Bi_Ta (site 4 of 4) in a sheet of Se10 Ta4 W1 (sublattice concentration 1/8) was studied in vdW-DF-cx, where its near-Fermi-level density of states (DOS, window half-width ≈ 0.4 eV) equals 0.461 states/eV per atom. Within hybrid DFT (HSE06), a neutral vanadium antisite on the Al site (14-fold site) in Al3 V2 (space group C2/m, no. 12) (periodic cell with 30 atoms) is found to have a near-Fermi-level density of states (DOS, window half-width ≈ 0.4 eV) of 0.362 states/eV per atom. Within DFT-LDA, Cu2 Ge1 Sn1 Y2 (space group P3m1, no. 156) (remark: doubtful) is found to have a near-Fermi-level density of states (DOS, window half-width ≈ 0.4 eV) of 0.213 states/eV per atom. Sc2SbSe (space group R-3m) was studied in HISS, where its near-Fermi-level density of states (DOS, window half-width ≈ 0.4 eV) equals 0.361 states/eV per atom. Au_Pt in Co2 Hf5 Pt1 (space group Fmmm, no. 69) (sublattice concentration 1/4) was studied in BEEF-vdW, where its near-Fermi-level density of states (DOS, window half-width ≈ 0.4 eV) equals 1.097 states/eV per atom. Within HISS, Au2 In1 Sb1 (space group Pm, no. 6) is found to have a near-Fermi-level density of states (DOS, window half-width ≈ 0.4 eV) of 0.337 states/eV per atom. La substituting for Sc (12-fold site) in Sc3AsTe (space group P21/m) (1 in 18) was studied in DFT (r2SCAN), where its near-Fermi-level density of states (DOS, window half-width ≈ 0.4 eV) equals 0.762 states/eV per atom. Y15TaIr12Au4 (space group I4mm) was studied in hybrid DFT (HSE06), where its near-Fermi-level density of states (DOS, window half-width ≈ 0.4 eV) equals 0.444 states/eV per atom. Ge1 Sb2 Te4 (space group R-3m, no. 166) was studied in revTPSS, where its near-Fermi-level density of states (DOS, window half-width ≈ 0.4 eV) equals 0.459 states/eV per atom. Within HISS, Ta12VMo11C4N12 (space group I4mm) is found to have a near-Fermi-level density of states (DOS, window half-width ≈ 0.4 eV) of 0.311 states/eV per atom. Within r2SCAN+SOC, V_N⁰ (next to 3 Nb and 3 Zr) in Hf1 N3 Nb1 Zr1 (space group P-6m2, no. 187) (periodic cell with 48 atoms) is found to have a near-Fermi-level density of states (DOS, window half-width ≈ 0.4 eV) of 0.285 states/eV per atom. As3 P1 Sc8 Se4 (space group R-3m, no. 166) was studied in r2SCAN+SOC, where its near-Fermi-level density of states (DOS, window half-width ≈ 0.4 eV) equals 0.410 states/eV per atom.